DFT results

Task: estimate the r2SCAN+rVV10 result for the reaction SbCl3(g) → SbCl2* + Cl* (dissociative adsorption) at the two atoms of one dimer (bare Si and bare Si) on chlorine-passivated (2×1) reconstruction of the silicon (001) surface, outside the reaction site (2.36 nm² surface cell).
Answer: zero-point correction to the adsorption energy before reaction 0.01 eV and zero-point correction to the reaction energy (from the separated reactants to the product) 0.05 eV

Q: What does r2SCAN+rVV10 give for the reaction SiH2Cl2(g) → SiH2Cl* + Cl* (dissociative adsorption; the two halves go to facing atoms of two dimer rows) at whichever two nearby dimer atoms give the lowest path (bare Ge and bare Ge) on clean Si(001)-(2×1) whose top two atomic layers are Ge (2.36 nm² surface cell)?
A: The zero-point correction to the adsorption energy before reaction is 0.01 eV and the zero-point correction to the reaction energy (from the separated reactants to the product) is 0.01 eV.

Task: estimate the r2SCAN+rVV10 result for the etch step (*O)2Si(OH)2 + H3PO4(g) → (*O)Si(OH)2(OPO(OH)2) + *OH (H3PO4 breaking the Si-O back bond; once the site has reacted with 1 H2O) on hydroxylated (101) surface of α-cristobalite SiO$_{2}$ with 4.9 single silanol groups nm⁻² (1.63 nm² surface cell).
Answer: zero-point correction to the adsorption energy before reaction 0.07 eV and zero-point correction to the reaction energy (from the separated reactants to the product) 0.09 eV